DFT results

Task: estimate the r²SCAN+rVV10 result for ordered Hg$_{0.75}$Cd$_{0.25}$H [Immm].
Answer: CIELAB lightness 70, CIELAB a* -6, b* (CIELAB color) -2 and metric chroma C*$_{ab}$ 7

Task: estimate the DFT-r2SCAN result for YMg2Ag4Zn [R-3m].
Answer: CIELAB lightness 82, CIELAB a* 5, b* (CIELAB color) 0.00 and metric chroma C*$_{ab}$ 5

Task: estimate the DFT-r2SCAN result for LaRu$_{2}$SbN [Cmcm].
Answer: CIELAB lightness 76, CIELAB a* 1, b* (CIELAB color) 1 and metric chroma C*$_{ab}$ 2

Task: estimate the DFT-r2SCAN result for Tm$_{2}$In [P6$_{3}$/mmc].
Answer: CIELAB lightness 76, CIELAB a* 4, b* (CIELAB color) 6 and metric chroma C*$_{ab}$ 7

Q: What does DFT-r2SCAN give for Mg$_{3}$Zn$_{2}$Ga [P4/mmm]?
A: The CIELAB lightness is 90, the CIELAB a* is 9, the b* (CIELAB color) is 1 and the metric chroma C*$_{ab}$ is 9.

Q: What does DFT-r2SCAN give for Sc2Ru3Sn [Cmmm]?
A: The CIELAB lightness is 72, the CIELAB a* is -1, the b* (CIELAB color) is 0.00 and the metric chroma C*$_{ab}$ is 1.

Task: estimate the r²SCAN+rVV10 result for PtSnTe4 [P2/m].
Answer: CIELAB lightness 82, CIELAB a* -2, b* (CIELAB color) 5 and metric chroma C*$_{ab}$ 6

Q: What does r²SCAN+rVV10 give for BaZr$_{4}$S$_{8}$ [R-3m]?
A: The CIELAB lightness is 56, the CIELAB a* is -5, the b* (CIELAB color) is -14 and the metric chroma C*$_{ab}$ is 15.

Q: What does r²SCAN+rVV10 give for CoPd$_{2}$Te$_{6}$ [C2/m]?
A: The CIELAB lightness is 84, the CIELAB a* is 1, the b* (CIELAB color) is 2 and the metric chroma C*$_{ab}$ is 2.

Q: What does DFT-r2SCAN give for Fe2NiPd [I4/mmm]?
A: The CIELAB lightness is 82, the CIELAB a* is 1, the b* (CIELAB color) is 3 and the metric chroma C*$_{ab}$ is 3.

Q: What does DFT-r2SCAN give for Ca$_{2}$Au$_{3}$Ge [Pmm2]?
A: The CIELAB lightness is 75, the CIELAB a* is 3, the b* (CIELAB color) is -2 and the metric chroma C*$_{ab}$ is 4.

Task: estimate the r²SCAN+rVV10 result for NbPtSe$_{4}$ [Cm].
Answer: CIELAB lightness 67, CIELAB a* 4, b* (CIELAB color) -5 and metric chroma C*$_{ab}$ 6